First-principles data

Crystal & Space group & Theory & Result \\
\hline
Mg1 O16 Ti4 V7 & R$\bar{3}$m & r²SCAN+U & μ₀M (noncollinearity allowed) 0.00 T; net magnetic moment per magnetic atom with unconstrained spin directions 0.00 μ_B \\
Mn8 Mo1 Nb3 Sn4 & Pm$\bar{3}$m & r²SCAN & compression modulus 114 GPa \\
Au2 Hf1 O5 & P$\bar{1}$ & r²SCAN & calculated bandgap energy 1.19 eV \\
Cr1 Cu2 Fe3 O8 & P222$_{1}$ & r²SCAN & shear modulus 62 GPa; Young's modulus (Y) 169 GPa \\